DFT results

Task: estimate the hybrid DFT (HSE06) result for substitutional Sb on the Bi site (SbBi) in cubic BaBi$_{3}$ (space group Pm-3m, no. 221) (1/24 substitution) (remark: doubtful).
Answer: electronic density of states near the Fermi level (within about 0.4 eV) 0.488 states/eV per atom

Task: estimate the DFT (PBEsol) result for hexagonal BaCu$_{2}$Mg (space group P6$_{3}$/mmc, no. 194).
Answer: electronic density of states near the Fermi level (within about 0.4 eV) 0.512 states/eV per atom

Q: What does DFT (r2SCAN) give for substitutional Ni on the Rh site (NiRh) in rhombohedral AsCa$_{2}$Rh$_{3}$ (space group R-3m, no. 166) (1/12 substitution)?
A: The electronic density of states near the Fermi level (within about 0.4 eV) is 0.487 states/eV per atom.

Task: estimate the DFT (PBEsol) result for Co2Sb2TeS (space group P21) (remark: doubtful: the average over energy may be far from the value at the Fermi level itself, and can even change the other way).
Answer: electronic density of states near the Fermi level (within about 0.4 eV) 0.362 states/eV per atom

Task: estimate the DFT (PBEsol) result for Ru substituting for Fe in FeAl (space group Pm-3m) (1 in 16).
Answer: electronic density of states near the Fermi level (within about 0.4 eV) 1.118 states/eV per atom, spin polarization near E$_{F}$ -57.81 %, total spin magnetic moment of the cell 10.61 μB and largest local magnetic moment (spin contribution) 1.057 μB

Q: What does hybrid DFT (HSE06) give for a neutral Sr-site vacancy (VSr) in tetragonal Au$_{4}$Pd$_{2}$Sr (space group I4/mmm, no. 139) (28-atom simulation cell)?
A: The electronic density of states near the Fermi level (within about 0.4 eV) is 0.290 states/eV per atom.

Task: estimate the AM05 result for substitutional As on the Ge site (AsGe) in trigonal ordered Hf$_{0.5}$Ti$_{4.5}$Ge$_{3}$ (space group P312, no. 149) (1/12 substitution).
Answer: electronic density of states near the Fermi level (within about 0.4 eV) 0.793 states/eV per atom

Q: What does DFT (r2SCAN) give for neutral antisite Ti on the Al sublattice (TiAl) (next to 3 Al, 2 Mo and 7 Ti) in monoclinic Al$_{3}$MoTi$_{4}$ (space group Cm, no. 8) (32-atom simulation cell)?
A: The electronic density of states near the Fermi level (within about 0.4 eV) is 0.823 states/eV per atom.

Q: What does DFT (r2SCAN) give for rhombohedral Pt$_{4}$Sc$_{7}$Zn$_{2}$Zr (space group R-3m, no. 166) (pair in the far arrangement)?
A: The electronic density of states near the Fermi level (within about 0.4 eV) is 0.652 states/eV per atom and the E(pair) − E(isolated defects) is -0.020 eV.

Task: estimate the DFT (PBEsol) result for B substituting for C (site 1 of 3) in GeSi12C3 (space group Cm) (1 in 6).
Answer: electronic density of states near the Fermi level (within about 0.4 eV) 0.121 states/eV per atom

Task: estimate the r2SCAN+SOC result for a neutral C-site vacancy (VC) (site 3 of 3) in monoclinic C$_{8}$HfMo$_{4}$Ti$_{3}$ (space group P2/m, no. 10) (32-atom simulation cell).
Answer: electronic density of states near the Fermi level (within about 0.4 eV) 0.326 states/eV per atom

Task: estimate the DFT (LDA) result for trigonal As$_{2}$AuLaZn (space group P3m1, no. 156).
Answer: electronic density of states near the Fermi level (within about 0.4 eV) 0.132 states/eV per atom